According to PBEsol, α-In2Se3-type monolayer Al2SSe2 (S-Al-Se-Al-Se, bottom to top) (reversed form, fourfold metal above, in the cell of the polar form with fourfold metal below) (remark: not checked against measurements) has a calculated band gap of 1.7 eV.

According to HSE06 on r2SCAN+rVV10 geometries, Zn0.67Mg0.33O in the flat-layer P6_3/mmc-type hexagonal structure (planarity imposed), cation sites 4.17% occupied by Zr and 4.17% vacant for charge neutrality (relaxed lattice parameters and positions (zero stress), one Zn28Mg16Zr2O48 SQS, no configurational averaging) (remark: this method missed its lab check) has a calculated band gap (counting any defect levels) of 3.3 eV.

At the PBEsol level, Y/V-codoped ZrO2 in the antipolar Pbca phase, 3.12 cation% Y and 3.12 cation% V (relaxed lattice parameters and positions (zero stress), one Zr30YVO64 SQS, no configurational averaging) (remark: not checked against measurements) shows a calculated band gap (counting any defect levels) of 1.8 eV.

At the HSE06 on r2SCAN+rVV10 geometries level, arsenic-substituted AlN in the wurtzite structure at an anion-site concentration of 8.33% (fully relaxed Al48N44As4 supercell) (remark: this method missed its lab check) shows a calculated band gap (counting any defect levels) of 4.2 eV.